Computed values

HSE06 predicts that scandium replacing magnesium paired with a vacancy on the magnesium sublattice (ScMg–VMg) in magnesium monoxide (charge +2, spin 3/2, about C2v symmetry, nucleus: O with 5 Mg at 2.13 to 2.23 Å, with the most spin, mean of 2 alike) has a p-projected spin magnetization within the atom's PAW sphere of 0.605 electrons.
HSE06 gives an O vacancy holding one H (charge 0; as H on metal; the missing O was bonded to 3 In and 1 Ga; nearest metals Ga at 2.1 Å, In at 2.5 Å, In at 2.7 Å, In at 3.2 Å and In at 3.2 Å) in In-Ga-O in the amorphous phase (In:Ga at. ratio 1:1) (remark: not checked against measurements; a learned potential made the glass) an energy relative to the average of the two neighboring charge states (positive if this form is never stable) of 0.99 eV.
r²SCAN predicts that vacancy-mediated bismuth diffusion in hexagonal tungsten monocarbide (P-6m2) (substitutional on the W site, paired with V_W) (remark: this method missed its lab check) has an activation energy for diffusion with a frozen-in vacancy concentration of 3.25 eV.
HISS gives a V_Ge center in the near-interface region of SiO2-on-Si0.5Ge0.5(001) with Si0.5Ge0.5 strained in plane to Si (6.2 Å from interface 2 on the Si0.5Ge0.5 side, at a site with 2 Ge and 2 Si nearest neighbours) (remark: one site in one model; shallow levels aren't counted) a lowest-energy charge state with the Fermi level at the Si0.5Ge0.5 valence band edge of 0.00 e and a thermodynamically stable charge state at E_F = E_CBM in Si0.5Ge0.5 of -2 e.
optB88-vdW on rev-vdW-DF2 geometries gives an ordered monolayer of the phosphonic acid C4H11O3P (R-PO(OH)2 → RPO3* + H2, R = butyl) on pristine Al(111) (1-molecule cell, 4.84 molecules/nm²) (remark: this kind of calculation missed its lab check; such changes were mostly too negative; noisy by about 0.05 eV; a thicker slab binds a little more weakly; the molecules pull a cation off the surface, and may etch it) a WF shift vs. uncoated substrate of -1.78 eV.
r²SCAN predicts that a freestanding 2.98 nm (001) film of orthorhombic titanium disilicide (Fddd) (a < b < c, 14 atomic layers thick, ordered N adlayer on the top surface at 5.1 atoms/nm²) (remark: magnetic here, unlike the bulk, perhaps spuriously) has an adsorbate height h_N measured from the film's topmost atom of 0.82 angstrom and a smallest N adatom–Si nearest-neighbour separation of 1.74 angstrom.
RPBE//rev-vdW-DF2 predicts that the elementary step Si2Cl6* → SiCl2SiCl3* + Cl* on the Si termination of NiSi2(111) at 15.6 nm⁻² Ni precoverage (slab cell with a surface area of 1.15 nm²) (remark: the saddle is mainly another motion than the bond's breaking; it binds differently on the clean surface) has a difference in gas-referenced transition-state energy between the covered and clean surfaces (covered − clean) of -0.57 eV.
rev-vdW-DF2 predicts that the band of the bend of OH bonded to two Zn (mixed with the bend of OH bonded to Ga and In; the lower in wavenumber of 2 such; one mode per cell) at the reacting site before the step O-H* + O-AlMe2* → (O)2AlMe* + CH4 (earlier: AlMe3 monomer binds at O-H and loses Me as CH4) on amorphous InGaZnO4 slab bearing 6.9 OH per square nanometer of surface (1.2 nm² per periodic cell) (remark: such values missed their lab check in r2SCAN+rVV10; one small patch, and a learned potential made the glass) has a harmonic vibrational wavenumber ν̃ of 808 cm^-1.
r2SCAN-D4//ωB97X-D3(BJ) gives the gas-phase dissociative ionization e⁻ + Pt(vtms)(CO)2 → Pt(vtms)(CO)⁺ + CO + 2 e⁻ (vtms: vinyltrimethylsilane) (remark: not checked against measurements) a thermochemical onset at 0 K of 9.63 eV.
r2SCAN on HSE06 geometries gives beryllium replacing aluminum paired with germanium replacing aluminum (BeAl–GeAl) in aluminium nitride (charge +1, spin 1/2, about C1 symmetry, nucleus: Al with 4 N at 1.86 to 1.90 Å, 1.88 Å from the atom with the most spin) a ²⁷Al quadrupolar coupling constant of -3.84 MHz and a local spin population from Voronoi analysis of -0.002 electrons.
LDA predicts that Ce-alloyed polar Pca2₁ ZrO2 with Ce on 12.5% of cation sites (coherent with the (001) plane of the polar phase at +2% biaxial strain, in its own most stable orientation, one SQS supercell (Zr28Ce4O64)) (remark: not checked against measurements) has a shortest lattice parameter of the pseudocubic cell of 4.998 angstrom, an intermediate pseudocubic lattice parameter of 5.169 angstrom and a longest pseudocubic lattice parameter of 5.348 angstrom.
rev-vdW-DF2 predicts that a layer of N adatoms on Rh(100) (N coverage of 10.4 atoms/nm²) (remark: this method missed its lab check on pure metals; metastable, as a structure with two adatoms bonded lies lower) has a reaction energy per N atom for NH3(g) → N* + 3/2 H2(g), negative if exothermic of 0.83 eV.